Simulation summary

We ran HSE06 ΔSCF on a Si atom (bonded to 4 C at 1.88 to 1.91 Å; 3.7 Å from the defect's centre; 1.9 Å into the 4H-SiC from the interface) at interstitial H (charge -1; 5.5 Å into the 4H-SiC from the interface) in a stack of SiO2 on (1-100)-oriented SiC (4H polytype) (remark: atoms' shifts narrowly missed their lab check; one small model of the interface; the frozen core made Si's shifts 12% too large in test molecules) and found that its Si 2p binding energy shift with respect to the same atom without the defect is -0.48 eV.